DFT results

Formula & Symmetry & Method & net spin moment [μ_B/atom] \\
\hline
MnSeTe & P3m1, trigonal & r²SCAN+rVV10 & 1.02 \\